single molybdenum adatom on Ta(110) whose surface layer is a quarter Ag
functional: r2SCAN+rVV10
remark: the added element's arrangement is assumed
d_TS(ad–Ta), shortest, lowest-barrier hop: 2.38 Å
Δz from the clean surface's topmost atom, at the saddle point of the hop with the lowest activation energy: 1.89 Å
Bader partial charge at the lowest-barrier hop's transition state: -0.09 e
abs(m_s) of the adatom from Hirshfeld partitioning, saddle point of the lowest-barrier hop: 2.52 μ_B